Calculated properties

MgZn3S2Te2 [C2], -0.8% uniaxial strain along [100] / hybrid DFT (HSE06) / lattice constant a 12.87 Å / lattice parameter b 5.870 Å / cell length c 5.876 Å / mass per unit volume 4.500 g/cm³ / mean distance to the closest neighbouring atom 2.451 Å / distance from tellurium to the closest atom in its first coordination shell 2.635 Å
GeN2Ti3 [P63/mmc] / DFT (PBEsol) / elastic tensor component C33 365.3 GPa / elastic tensor component C44 151.1 GPa / Voigt-Reuss-Hill Poisson ratio ν_VRH 0.249 / longitudinal sound speed in the polycrystalline material 8.013 km s⁻¹ / speed of sound (shear waves, polycrystal) 4.633 km s⁻¹ / θD^el 680.8 K
Mg3S2Te2Zn [Pmm2] / SOGGA11-X / computed minimum direct band gap 4.522 eV
intermetallic ZrPtNiCu [Pmmm] / SevenNet-0 (machine-learned potential) / V/N 15 Å³/atom
F3ISn2 [Cmcm] / DFT (PBEsol) (remark: without LO-TO splitting) / highest-frequency Γ mode without LO–TO splitting 376 cm⁻¹
NbTe2Br2 [P-1], +4.5% biaxial strain in the (001) plane / PET-OMat-S+D3(BJ) (machine-learned potential) / V/N 30 Å³/atom
intermetallic Pt2PdGa [P4/mmm] / hybrid DFT (HSE06) / V/N 15 Å³/atom
Mg2BN2I [C2/c] / DFT (r2SCAN) / wavenumber of the lowest-lying optical phonon at the Brillouin zone centre (negative if imaginary) 61.64 cm⁻¹ / mean electronic dielectric constant ε∞ 4.019 / direction-averaged n(0) 2.005